Computed values

[r2SCAN+U+rVV10] triclinic TlPbTiBr6 (P1): in-plane hole mass = 5.6 m_0, density of states effective mass of holes = 5.0 m_0, Nv at 300 K = 2.8e+20 cm⁻³, ΔE to next VB (same spin) = 0.77 eV, energy offset to the valence-band maximum of the other spin channel = 0.79 eV